Simulation summary

Compound  Symmetry  Functional  Result
orthorhombic Sc₁₁Mg₉Ni₄  Cmmm, No. 65  r2SCAN meta-GGA  average Sc Bader charge 1.12 e; average Ni Bader charge -2.94 e
orthorhombic Ca₂Pd₆SiP  Pmmn, No. 59  r2SCAN meta-GGA  average Ca Bader charge 1.46 e; average Pd Bader charge -0.55 e; average Si Bader charge 0.60 e; average P Bader charge -0.21 e
Zr3TiRu4  Pmmm  r2SCAN meta-GGA  average Zr Bader charge 1.55 e; average Ti Bader charge 1.44 e; average Ru Bader charge -1.52 e
Y3Pt5  Cmmm  r2SCAN meta-GGA  average Y Bader charge 1.80 e; average Pt Bader charge -1.08 e
MgIr  C2/m  r2SCAN meta-GGA  average Mg Bader charge 1.60 e; average Ir Bader charge -1.60 e
tetragonal NaInGeTe₄  I4̄, No. 82  r²SCAN+rVV10  average Na Bader charge 0.84 e; average In Bader charge 0.79 e; average Ge Bader charge 0.45 e; average Te Bader charge -0.52 e
orthorhombic Y₂Rh₃Sn₅  Cmc2₁, No. 36  r2SCAN meta-GGA  average Y Bader charge 1.67 e; average Rh Bader charge -1.21 e; average Sn Bader charge 0.06 e
Sr7CaCo2Fe6O24  Amm2  r²SCAN+U  average Sr Bader charge 1.63 e; average Ca Bader charge 1.65 e; average Co Bader charge 1.78 e; average Fe Bader charge 1.97 e; average O Bader charge -1.18 e
GdPt4In  F-43m  r2SCAN meta-GGA  average Gd Bader charge 1.72 e; average Pt Bader charge -0.60 e; average In Bader charge 0.69 e
orthorhombic Th₂CoC  Cmcm, No. 63  r2SCAN meta-GGA  average Th Bader charge 1.58 e; average Co Bader charge -1.11 e; average C Bader charge -2.06 e
triclinic La₄FeGa  P1̄, No. 2  r2SCAN meta-GGA  average La Bader charge 0.75 e; average Fe Bader charge -1.29 e; average Ga Bader charge -1.69 e
monoclinic K₂Cu₂CrTe₄  C2/m, No. 12  r²SCAN+rVV10  average K Bader charge 0.78 e; average Cu Bader charge 0.18 e; average Cr Bader charge 1.06 e; average Te Bader charge -0.75 e